Simulation summary

DFT-PBEsol predicts that Bi₂CoScZr₂Hf₃ (Ama2, no. 40) has a cell volume per atom of 21.0 Å³ per atom. PET-OMAD-S (machine-learned potential) gives Zn3Hg5Se4Te4 (P1) a cell volume per atom of 28.9 Å³ per atom.